First-principles data

Compound	Space group	Functional	Reflectivity at 450 nm [%]	Reflectivity at 550 nm [%]	Reflectivity at 633 nm [%]	Reflectivity at 650 nm [%]
rhombohedral La4Mg3Sn	R-3m, #166	r²SCAN	56	55	56	57
TaNb2Ge6	C222	r²SCAN	56	58	58	57
hexagonal DyPt4In4	P6_3/mmc, #194	r²SCAN	43	51	60	60
orthorhombic Sc2ZrNi4Ge2Si2	Immm, #71	r²SCAN	44	51	51	51